{"formula": "bare (111)-oriented Rh", "case": "band of the skeletal bend at N bonded to two C and two Rh (mixed with the skeletal bend at Rh bonded to N and 9 Rh; the lower in wavenumber of 2 such; one mode per cell) at the reacting site before the step NMe2* + H* → HNMe2 (earlier: HNMe2 dissociates at a bond to H), 1.0 nm² cell", "xc": "GGA-PBEsol", "remark": "such values missed their lab check in r2SCAN+rVV10", "harmonic wavenumber [1/cm]": 306}
{"formula": "amorphous In-Ga-Zn oxide (In:Ga:Zn = 3:2:1)", "case": "O atom (bonded to 2 In and 1 Ga at 1.83 to 2.14 Å), defect-free, quenched sample 6", "xc": "r2SCAN with semicore states", "remark": "such values missed their lab check; a learned potential made the glass", "¹⁷O quadrupolar coupling constant C_Q [MHz]": 4.82}
{"formula": "isolated Al adatom at an Cu-alloyed B-type step edge on Al(111) (Cu in alternate edge sites)", "xc": "transition-state theory on r2SCAN+rVV10", "remark": "this method missed its lab check on barriers; the added element's arrangement is assumed", "single-path rate of adatom descent at the step via the hopping mechanism at 25 °C [s⁻¹]": 1.5e+08, "single-path rate of adatom descent at the step via the hopping mechanism at 100 °C [s⁻¹]": 1.1e+09, "single-path rate of adatom descent at the step via the hopping mechanism at 250 °C [s⁻¹]": 1.1e+10, "single-path rate of adatom descent at the step via the hopping mechanism at 400 °C [s⁻¹]": 3.9e+10}
{"formula": "pristine β-Si3N4(0001)", "case": "C atom (bonded to H, N and 2 C; one of 2 alike) of intact adsorbed SiH3(NiPr2), coverage 0.67 per nm²", "xc": "r2SCAN on r2SCAN+rVV10 geometries", "remark": "the surface is metastable, as it has a lower form; at best metastable, as a reacted form is lower", "net Bader charge of the carbon atom in the ground state [e]": 0.41, "Bader charge on core-ionised C, counting the hole's positive charge [e]": -0.71, "core-hole-induced increase in the adsorbate's Bader electron count (overestimates CT)": 0.17}
{"formula": "elementary step cyclo[CH(CH3)CH2CH2CH2CH2]* → cyclo[C(CH3)CH2CH2CH2CH2]* + H* on ScSi(010) (Sc/Si termination, lattice parameters c < a < b)", "xc": "RPBE//rev-vdW-DF2", "energy of the activated complex relative to the reactant in the gas phase [eV]": 1.62}
{"formula": "amorphous mixed oxide of indium, gallium and zinc in the atomic proportions 2:3:1", "case": "Ga atom (bonded to 5 O at 1.86 to 2.06 Å), defect-free, quenched sample 7", "xc": "LAK on r2SCAN geometries", "remark": "such values missed their lab check; a learned potential made the glass", "C_Q (e²qQ/h) of ⁷¹Ga [MHz]": -10.2}
{"formula": "alpha-Al2O3", "sg": "R-3c", "case": "Zn on Al's site next to interstitial H, charge +1, spin 1/2, about C1 symmetry", "xc": "HSE", "total net spin on aluminum atoms [electrons]": -0.02, "total net spin on hydrogen atoms [electrons]": 0.00, "total net spin on oxygen atoms [electrons]": 1.01, "total net spin on zinc atoms [electrons]": 0.01}
{"formula": "the gas-phase dissociative electron attachment e⁻ + Cr(CO)5(CNMe) → Cr(CO)4(CNMe)⁻ + CO", "case": "CNMe: methyl isocyanide", "xc": "PBE0-D3(BJ)//ωB97X-D3(BJ)", "remark": "not checked against measurements; the double hybrid and the other functionals disagree", "thermodynamic threshold (T = 0 K) [eV]": 0.18}